[PBEsol ΔSCF on r2SCAN+rVV10 geometries] bare W(110) surface, surface W atom (bonded to 10 W, and to O of the adsorbate; 0.1 Å above the adsorbate-free surface's top heavy atom; one of 2 alike) beside intact adsorbed W(CO)6, θ = 0.88 nm⁻² (remark: its lab check passed, but had no case like this; partly dissociated, with a bond stretched by over 18%; at best metastable, as a reacted form is lower): W 4f7/2 BE (vs. EF, one-point calibration to experiment) = 31.39 eV, binding energy offset of the tungsten 4f7/2 photoemission peak from the substrate's own peak = 0.00 eV